First-principles data

Task: estimate the r2SCAN+rVV10 result for Zn₀.₆₇Mg₀.₃₃O in the zinc blende structure with lithium occupying 8.33% of the cation sites and compensating vacancies at 4.17% of the oxygen sites (stress-free, one quasi-random Zn28Mg16Li4O46 cell).
Answer: average Bader charge per Zn atom 1.25 e, average Bader charge per Mg atom 1.73 e, average Bader charge per Li atom 0.89 e and average Bader charge per O atom -1.44 e